Calculated properties

transition-state theory on ωB97M-V//r²SCAN+rVV10 gives Mo(C6H6)2 adsorbed on methylated amorphous SiO2 (a model of SiOCH), with 2.8 Si-CH3 and 1.4 OH per nm² (1.45 nm² cell) (remark: not checked against measurements; a structure isn't fully relaxed; one patch of a glass that a learned potential made; the slab may have a lower form) a Arrhenius activation energy of molecular desorption (250 °C) of 0.69 eV, a log10 of the rate constant of molecular desorption in s⁻¹ (150 °C) of 8.4, a log10 of the rate constant of molecular desorption in s⁻¹ (250 °C) of 10.0, a log10 of the rate constant of molecular desorption in s⁻¹ (350 °C) of 11.0 and a log10 of the rate constant of molecular desorption in s⁻¹ (450 °C) of 11.8.